First-principles data

crystal  symmetry  functional  result
C8H12Cl4FeN6  P-1, triclinic  r2SCAN+rVV10  m_h* at 17° from [101] 5.5 m_e; m_h* (14° from a) 30 m_e
CaLaNi4Si2  P-6m2, hexagonal  r2SCAN meta-GGA  nearest-neighbour bond length d(Ni–Si) 2.33 Å; nearest-neighbour bond length d(Ca–Ni) 2.86 Å; nearest-neighbour bond length d(La–Ni) 2.91 Å